Simulation summary

1. Zr2Se3S3 (Pm), for T = 300 K: r²SCAN+rVV10 κ_L along a in a single 100 nm grain 4.2 W/m-K, intragrain lattice thermal conductivity along b for a grain size of 100 nm 9.1 W/m-K, single-grain lattice thermal conductivity κ_l (c axis, 100 nm grain) 0.56 W/m-K
2. PbFeO(BO3) (Pnma): r²SCAN+U energy above the ground-state hull 0.0 meV per atom, calculated density 6.31 g/cm^3, ΔE_f with SOC -1.947 eV atom⁻¹
3. AlCuSiSe4 (I-4), for T = 300 K: r2SCAN heat-carrier mean free path (median) 120 nm, v_median of heat-carrying phonons 2.4 km s⁻¹, median heat-carrier lifetime 50 ps
4. Mg3(BO3)F3 (P63/m): r2SCAN frequency of the highest polar LO mode 1342 cm-1
5. Ir2Ba5O9 (P321): r2SCAN formation energy -2.23 eV atom⁻¹
6. Mg2Pd3O8 (C2/m), at 300 K: r2SCAN a-axis lattice thermal conductivity 14 W/m-K, lattice thermal conductivity along the b axis 35 W/m-K, κ_ph ∥ c 40 W/m-K
7. SnCu4P10 (R3m): r2SCAN (remark: signs depend on the cell's orientation) piezoelectric matrix element d15 (strain-charge form) 1.0 pC/N, piezoelectric matrix element d22 (strain-charge form) -0.9 pC/N, piezoelectric matrix element d31 (strain-charge form) 1.8 pC/N, piezoelectric matrix element d33 (strain-charge form) 0.4 pC/N
8. tetragonal Y2Ge2O7, holes: HSE06+SOC (remark: The holes are so heavy that they may hop rather than move in bands, which the calculation assumes) Seebeck coefficient α for a doping density of 1e+18/cm³ at 900 K 883 μV K⁻¹, Seebeck coefficient α for a doping density of 1e+19/cm³ at 900 K 685 μV K⁻¹, Seebeck coefficient α for a doping density of 1e+20/cm³ at 900 K 487 μV K⁻¹, Seebeck coefficient α for a doping density of 1e+21/cm³ at 900 K 289 μV K⁻¹